Simulation summary

Q: What does B2GP-PLYP-D3(BJ)//ωB97X-D3(BJ) give for the gas-phase dissociative electron attachment e⁻ + nBuSH → CH3CH2CH2CH2S⁻ + H (parent molecule: 1-butanethiol) (remark: not checked against measurements)?
A: The thermodynamic threshold energy at 0 K is 1.70 eV.

Task: estimate the PBE0-D3(BJ)//ωB97X-D3(BJ) result for the gas-phase electron-impact dissociative ionization Ga(OAc)<sub>2</sub> + e⁻ → OAc⁺ (rearranged) + Ga(OAc) + 2e⁻ (remark: not checked against measurements).
Answer: thermodynamic threshold energy at 0 K 10.09 eV

Q: What does CCSD(T)//ωB97X-D3(BJ) give for the gas-phase dissociative electron attachment e⁻ + InCl(OiPr) → In(OiPr)⁻ + Cl (remark: not checked against measurements)?
A: The thermodynamic threshold energy at 0 K is 1.75 eV.

Task: estimate the r²SCAN-D4//ωB97X-D3(BJ) result for the gas-phase ion-pair formation e⁻ + Si(nBu)Cl3 → SiCl3⁻ + nBu⁺ (rearranged) + e⁻ (remark: not checked against measurements).
Answer: thermodynamic threshold energy at 0 K 7.96 eV